Computed values

Ge3Si3N8 [Pm] was studied in DFT (PBE), where its a-axis length equals 7.871 Å, its unit-cell edge length b equals 3.017 Å and its cell parameter along the c axis equals 7.902 Å.

Within DFT (PBE), a neutral vacant O site (site 1 of 2) in ScSi₂TaO₈ [I4̄m2, tetragonal] (36-atom host supercell) is found to have a maximum displacement of a host atom from its unrelaxed position of 0.224 Å.